First-principles data

crystal	case	theory	remark	result
β-Si3N4(0001) covered with NH2 (6.0 nm⁻²) and NH (6.0 nm⁻²)	band of the N-H stretch of weakly hydrogen-bonded NH bonded to two Si (one mode per cell) at the reacting site after the step N-H* + Ru(EtCp)(dmpd) → N-Ru(EtCp)* + Hdmpd (dmpd = 2,4-dimethylpentadienyl), A_cell = 1.5 nm²	PBEsol	not checked against measurements; the product may have lower forms	out-of-plane IR intensity per cell 11 km/mol
gaseous Hf(SiMe3)Cl3	name: trichloro(trimethylsilyl)hafnium	G0W0@ωB97X-D3(BJ)//ωB97X-D3(BJ)	not checked against measurements	binding energy of the occupied level numbered 7 from the HOMO, degenerate sets counted once 13.8 eV; binding energy of the occupied level numbered 8 from the HOMO, degenerate sets counted once 13.9 eV; binding energy of the occupied level numbered 9 from the HOMO, degenerate sets counted once 14.5 eV; binding energy of the occupied level numbered 10 from the HOMO, degenerate sets counted once 15.6 eV; binding energy of the occupied level numbered 11 from the HOMO, degenerate sets counted once 22.1 eV; binding energy of the occupied level numbered 12 from the HOMO, degenerate sets counted once 22.9 eV
a bilayer of ZrSSe (S-Zr-Se from the bottom) on SnS2 in AbC AbC stacking	sites lettered from the bottom, anions in capitals, strained to a common lattice	HSE06 on r2SCAN+rVV10 geometries	not checked against measurements	theoretical electronic band gap 1.22 eV
hydrogen adatom on palladium (100)	-	PBEsol	-	adatom–Pd bond length (shortest) at the lowest-barrier diffusion transition state 1.71 Å; height above the topmost atom of the clean surface at the saddle point of the lowest-barrier hop 0.91 Å; Bader charge at the saddle point for the most favorable hop -0.05 e; absolute Hirshfeld spin moment of the adatom at the saddle point of the easiest hop 0.00 μB